Calculated properties

Au3Ag5 (Pm), ε_[100] = -1%, uniaxial by DFT (PBEsol) => maximum distance from Au to its first-shell neighbors 2.905 Å, mean ε_trans 0.414 %
Au2PbS3 (Cc), ε_[010] = -0.5%, uniaxial by DFT (PBE) => maximum distance from Au to its first-shell neighbors 2.313 Å
Au3CuSn4 (P2/m), -1.5% uniaxial strain along [001] by r2SCAN meta-GGA => maximum distance from Au to its first-shell neighbors 2.966 Å, mean ε_trans 0.586 %
ThAu (Cmcm), +3% biaxial strain in the (001) plane by r2SCAN meta-GGA => maximum distance from Au to its first-shell neighbors 3.392 Å, lattice strain perpendicular to the (001) planes -3.743 %
Au3Ag4In5 (Cm), -0.75% biaxial strain in the (010) plane by r2SCAN meta-GGA => maximum distance from Au to its first-shell neighbors 3.068 Å, lattice strain perpendicular to the (010) planes 0.590 %
AuAgSn3 (C2), ε_[100] = +3%, uniaxial by r2SCAN meta-GGA => maximum distance from Au to its first-shell neighbors 2.925 Å, mean ε_trans -1.410 %
LiLa4AuO8 (Cmmm), ε_[001] = +3%, uniaxial by DFT (PBEsol) => maximum distance from Au to its first-shell neighbors 2.017 Å, mean ε_trans -0.625 %
epsilon-AuSn2, -1.5% biaxial strain parallel to (001) by DFT (PBE) => maximum distance from Au to its first-shell neighbors 2.856 Å, lattice strain perpendicular to the (001) planes 1.914 %
AuO2F6 (P-1), -3% uniaxial strain along [100] by r²SCAN+D3(BJ) => maximum distance from Au to its first-shell neighbors 1.921 Å, mean ε_trans 0.974 %
La2IrAuSi2 (Imm2), ε_[100] = +1.5%, uniaxial by DFT (PBEsol) => maximum distance from Au to its first-shell neighbors 2.495 Å, mean ε_trans -0.457 %
AuCuSn8 (C222), ε_[100] = +1%, uniaxial by DFT (PBEsol) => maximum distance from Au to its first-shell neighbors 2.905 Å, mean ε_trans -0.369 %
Sr3Ca3Au2ZnHg (Amm2), +1.2% biaxial strain in the (001) plane by DFT (PBEsol) => maximum distance from Au to its first-shell neighbors 3.344 Å, lattice strain perpendicular to the (001) planes -1.170 %
Cs2Au2I3Cl3 (Fmm2), +2.4% uniaxial strain along [001] by DFT (PBE) => maximum distance from Au to its first-shell neighbors 2.719 Å, mean ε_trans -0.434 %
LiAuS (Fddd), +3% biaxial strain parallel to (100) by DFT (PBE) => maximum distance from Au to its first-shell neighbors 2.337 Å, lattice strain perpendicular to the (100) planes -3.038 %
Ag3AuIn4N4I4 (C2), ε_[010] = +2.4%, uniaxial by DFT (PBE) => maximum distance from Au to its first-shell neighbors 2.096 Å, mean ε_trans -0.580 %
AuAg2CuIn12 (Pmm2), -1.6% biaxial strain parallel to (100) by r2SCAN meta-GGA => maximum distance from Au to its first-shell neighbors 2.977 Å, lattice strain perpendicular to the (100) planes 1.637 %
Mg4AuBi2Sb3 (Pm), ε_[100] = +1.2%, uniaxial by DFT (PBE) => maximum distance from Au to its first-shell neighbors 2.762 Å, mean ε_trans -0.332 %
AuBiNb2O6 (Pmm2), -1.5% biaxial strain parallel to (100) by DFT (PBEsol) => maximum distance from Au to its first-shell neighbors 3.164 Å, lattice strain perpendicular to the (100) planes 1.076 %
AuCuSn2 (Pnnm), -1% uniaxial strain along [001] by DFT (PBE) => maximum distance from Au to its first-shell neighbors 2.865 Å, mean ε_trans 0.404 %
CuFeCoAu (Pmm2), +0.8% biaxial strain parallel to (001) by DFT (PBE) => maximum distance from Au to its first-shell neighbors 3.050 Å, lattice strain perpendicular to the (001) planes -1.440 %
PdAuSn8 (C222) by DFT (PBE) => maximum distance from Au to its first-shell neighbors 2.942 Å